With HSE06, we obtain for Sn migration by the vacancy mechanism in 4H-SiC (P63mc) (path: the lowest for long-range travel within one plane, on Si's site, paired with a vacancy of Si, charge -2) (remark: a rival form or path lies close; the supercell may bias an open shell's anisotropy; not checked against measurements) a slope of migration energy vs. tensile biaxial strain in the (001) plane of 31 meV/%, a minimum strain derivative of the migration barrier over orientations, uniaxial stress along [100] (tensile strain positive) of -83 meV/% and a (∂Em/∂ε)_max over orientations, uniaxial stress along [100], tension positive of 185 meV/%. With PBEsol, we obtain for vacancy-mediated Fe diffusion on the La sublattice in A-type lanthana (path: the lowest for long-range travel within one plane, charge -3) (remark: a rival form or path lies close; the supercell may bias an open shell's anisotropy; not checked against measurements) a slope of migration energy vs. tensile biaxial strain in the (001) plane of 66 meV/%, a minimum strain derivative of the migration barrier over orientations, uniaxial stress along [100] (tensile strain positive) of -9 meV/% and a (∂Em/∂ε)_max over orientations, uniaxial stress along [100], tension positive of 32 meV/%. Calculations on migration of the Co interstitial in HfO2 (hafnia) (Pca21, #29) (path: the lowest for long-range travel along one line, charge +3) with r2SCAN (remark: a change of spin could lower the barrier; the supercell may bias an open shell's anisotropy; not checked against measurements) yield a slope of migration energy vs. tensile biaxial strain in the (001) plane of 79 meV/% and a slope of the hopping barrier versus tensile strain for uniaxial loading along [100] of 65 meV/%. Calculations on Cr migration by the interstitial mechanism in HfZrO4 (Pc) (an ordered alloy, path: the lowest for long-range travel along one line, charge +3) with PBEsol (remark: a rival form or path lies close; the supercell may bias an open shell's anisotropy; not checked against measurements) yield a slope of migration energy vs. tensile biaxial strain in the (001) plane of 58 meV/% and a slope of the hopping barrier versus tensile strain for uniaxial loading along [100] of 37 meV/%.